Calculated properties

[PBEsol] CsO4Rb2Tc [I-4, #82]: B_0 = 27 GPa
[PET-MAD-S 1.6 (machine-learned potential)] AlAs4GaMgSn [I-4, #82]: B_0 = 59 GPa
[PBEsol] Al5RuTi2 [Cmmm, #65]: B_0 = 136 GPa
[BLYP] PRhZr [F-43m, #216]: B_0 = 144 GPa